TPSS run on ZrMn6Al3As3 (P-6m2) finished: net spin moment = 0.9 Bohr magnetons per atom
DFT-r2SCAN run on rhombohedral LiTi2Ni6O13 (R-3) finished: net spin moment = 0.3 Bohr magnetons per atom